Calculated properties

Mn<sub>4</sub>Rh<sub>5</sub>Zn (P4/mmm) / r²SCAN / electrons per atom (filled shells, Mn 3d) 5.5 / band centre from the Fermi level (filled shells, Mn 3d) -2.62 eV / electrons per atom (filled shells, Rh 4d) 8.5 / band centre from the Fermi level (filled shells, Rh 4d) -2.48 eV / electrons per atom (filled shells, Zn 3d) 10 / band centre from the Fermi level (filled shells, Zn 3d) -6.92 eV
La<sub>2</sub>NCl<sub>2</sub>F (Ibam) / r²SCAN / electrons per atom (filled shells, Cl 3p) 5.5 / band centre from the valence band top (filled shells, Cl 3p) -3.16 eV / electrons per atom (filled shells, F 2p) 5.5 / band centre from the valence band top (filled shells, F 2p) -5.35 eV
Rb<sub>3</sub>K<sub>2</sub>AgBr<sub>6</sub> (C2/m) / r2SCAN+rVV10 / electrons per atom (filled shells, Br 4p) 5.7 / band centre from the valence band top (filled shells, Br 4p) -1.37 eV
rock-salt rubidium iodide (Fm-3m) / r2SCAN+rVV10 / electrons per atom (filled shells, Rb 4p) 6.0 / band centre from the valence band top (filled shells, Rb 4p) -9.37 eV / electrons per atom (filled shells, I 5p) 5.8 / band centre from the valence band top (filled shells, I 5p) -0.45 eV
Ba<sub>3</sub>NiRuIrO<sub>9</sub> (P-3m1) / r2SCAN+U / electrons per atom (filled shells, Ba 5p) 5.9 / band centre from the Fermi level (filled shells, Ba 5p) -12.05 eV / electrons per atom (filled shells, Ni 3d) 8.1 / band centre from the Fermi level (filled shells, Ni 3d) -4.34 eV / electrons per atom (filled shells, Ru 4d) 5.6 / band centre from the Fermi level (filled shells, Ru 4d) -5.04 eV
La<sub>2</sub>PtGa<sub>5</sub> (Cmcm) / r²SCAN / electrons per atom (filled shells, La 5d) 2.0 / band centre from the Fermi level (filled shells, La 5d) -2.69 eV / electrons per atom (filled shells, La 4f) 0.2 / band centre from the Fermi level (filled shells, La 4f) -1.73 eV / electrons per atom (filled shells, Pt 5d) 9.0 / band centre from the Fermi level (filled shells, Pt 5d) -3.37 eV
UP2S6 (P42/m) / r2SCAN+rVV10 / electrons per atom (filled shells, U 6d) 2.3 / electrons per atom (filled shells, U 5f) 2.9 / band centre from the valence band top (filled shells, U 5f) -0.73 eV / electrons per atom (filled shells, P 3p) 2.9 / electrons per atom (filled shells, S 3p) 4.4 / band centre from the valence band top (filled shells, S 3p) -3.00 eV
CaLa<sub>2</sub>In<sub>2</sub> (P4/mbm) / r²SCAN / electrons per atom (filled shells, In 5p) 2.5 / band centre from the Fermi level (filled shells, In 5p) -1.01 eV
CuFe<sub>2</sub>H<sub>2</sub>As<sub>2</sub>O<sub>10</sub> (P-1) / r2SCAN+U / electrons per atom (filled shells, Cu 3d) 9.2 / band centre from the valence band top (filled shells, Cu 3d) -3.17 eV / electrons per atom (filled shells, Fe 3d) 5.7 / band centre from the valence band top (filled shells, Fe 3d) -5.81 eV / electrons per atom (filled shells, H 1s) 0.3 / band centre from the valence band top (filled shells, H 1s) -7.85 eV
GdTc4Ge2 (Cmmm) / r²SCAN / electrons per atom (filled shells, Gd 5d) 2.1 / band centre from the Fermi level (filled shells, Gd 5d) -2.43 eV / electrons per atom (filled shells, Gd 4f) 7.1 / band centre from the Fermi level (filled shells, Gd 4f) -5.32 eV / electrons per atom (filled shells, Tc 4d) 6.1 / band centre from the Fermi level (filled shells, Tc 4d) -2.63 eV
BaFe<sub>2</sub>O(BO<sub>3</sub>)<sub>2</sub> (R32) / r2SCAN+U / electrons per atom (filled shells, O 2p) 5.1 / band centre from the valence band top (filled shells, O 2p) -2.60 eV
K<sub>5</sub>Bi<sub>2</sub>F<sub>12</sub> (C2/m) / r²SCAN / electrons per atom (filled shells, F 2p) 5.7 / band centre from the Fermi level (filled shells, F 2p) -2.75 eV
SrMn<sub>7</sub>N<sub>10</sub> (Pc) / r²SCAN / electrons per atom (filled shells, Mn 3d) 5.1 / band centre from the Fermi level (filled shells, Mn 3d) -3.89 eV / electrons per atom (filled shells, N 2p) 4.2 / band centre from the Fermi level (filled shells, N 2p) -4.56 eV
Y<sub>2</sub>FePt<sub>9</sub> (P4/mmm) / r²SCAN / electrons per atom (filled shells, Y 4d) 2.2 / band centre from the Fermi level (filled shells, Y 4d) -3.41 eV / electrons per atom (filled shells, Fe 3d) 6.3 / band centre from the Fermi level (filled shells, Fe 3d) -4.24 eV / electrons per atom (filled shells, Pt 5d) 9.0 / band centre from the Fermi level (filled shells, Pt 5d) -3.22 eV
Ba<sub>2</sub>Co(AsO<sub>4</sub>)<sub>2</sub> (P-1) / r2SCAN+U / electrons per atom (filled shells, Ba 5p) 5.9 / band centre from the valence band top (filled shells, Ba 5p) -10.81 eV / electrons per atom (filled shells, Co 3d) 7.2 / band centre from the valence band top (filled shells, Co 3d) -2.31 eV / electrons per atom (filled shells, As 4s) 0.5 / band centre from the valence band top (filled shells, As 4s) -8.30 eV
MnCrAsO<sub>6</sub> (P4<sub>2</sub>nm) / r2SCAN+U / electrons per atom (filled shells, As 4p) 1.1 / band centre from the valence band top (filled shells, As 4p) -6.86 eV / electrons per atom (filled shells, O 2p) 5.0 / band centre from the valence band top (filled shells, O 2p) -3.99 eV